1. FrB3H8 [Cmcm]: r²SCAN r2SCAN gap without the coupling 6.36 eV
2. wurtzite-stannite copper cadmium germanium sulfide: r²SCAN r2SCAN gap without the coupling 0.81 eV [lab value: band gap 2.05 eV (orthorhombic)]
3. Au2CuRbS2 [C2/m]: r²SCAN r2SCAN gap without the coupling 1.39 eV
4. Li2SbAsS4 [Imma]: r²SCAN r2SCAN gap without the coupling 1.30 eV
5. PaO5P [C2/c]: r²SCAN r2SCAN gap without the coupling 3.38 eV
6. YCa2NaCl8 [P2/m]: r²SCAN r2SCAN gap without the coupling 5.30 eV
7. Ca2TlNaO4 [Imma]: r²SCAN r2SCAN gap without the coupling 1.78 eV
8. Tl(SO4)(OH) [P1]: r²SCAN r2SCAN gap without the coupling 2.05 eV